DFT results

ordered Mg0.25Zn0.75O (I-42m)
functional: DFT-PBE
cell length a: 4.621 Å
c-axis length: 9.239 Å
density ρ: 4.789 g cm⁻³
average nearest-neighbour interatomic distance: 1.992 Å
d_min(Zn–first shell): 2.006 Å
longest Zn bond length in the first coordination shell: 2.007 Å

ordered Ta0.75Nb0.25S1.75Se0.25 (P3m1), -1.5% (0001) biaxial strain
functional: PBE+D3(BJ)
cell length a: 3.269 Å
c-axis length: 23.71 Å
density ρ: 7.108 g cm⁻³
average nearest-neighbour interatomic distance: 2.466 Å
d_min(Se–first shell): 2.581 Å
longest Se bond length in the first coordination shell: 2.581 Å